Calculated properties

CsTiSe₂ [C2/c], (100)-plane biaxial strain: -1%; PBEsol (remark: doubtful: the gap is so narrow that the bands may be inverted); me*: 2.01 m0
Ba₂TlPCl₂ [P6̄m2], (0001)-plane biaxial strain: +3%; PBEsol; me*: 0.33 m0
MgCdBe₂Se₄ [P3m1]; WC; me*: 0.17 m0
NaNCO [Cm], at the lattice parameters of AgNCO; r²SCAN+rVV10; me*: 0.65 m0
wurtzite BP [P63mc], +4.5% shear strain between [1-100] and [11-20]; PBEsol; me*: 0.32 m0; vs measured: unstrained BP (zincblende, F-43m): electron mass = 0.67 m_e (300 K)
CuGaBr₄ [I4̄]; r²SCAN-L (remark: doubtful: it relaxed to a cell whose proportions differ from the given one's by over 8%); me*: 0.45 m0
MgWN₂ [P6₃/mmc], (0001)-plane biaxial strain: +2%; mBJ; me*: 0.46 m0
arsenic dioxide [C2/m]; r²SCAN+D3(BJ); me*: 0.80 m0
CsBrF2 [P63/mmc]; WC; me*: 1.23 m0
defect chalcopyrite CdAl₂Te₄; LDA; me*: 0.29 m0
C₁₄H₁₆N₂S₆ [P1̄], at a pressure of 4 GPa; HISS; me*: 1.28 m0
BaSrRhH₅ [Imm2], +2.4% uniaxial deformation along [100], cell otherwise fixed; r²SCAN; me*: 0.68 m0
W₂Mo₂Se₃Te₅ [P3m1], (0001)-plane biaxial strain: -1.5%; rSCAN; me*: 0.52 m0
CsZnCoH6 [P312]; TASK; me*: 0.84 m0
LaCrO3 [Imma]; r²SCAN (remark: doubtful); me*: 0.89 m0
C₂N₄O₄S₃ [C2/c]; r²SCAN; me*: 3.36 m0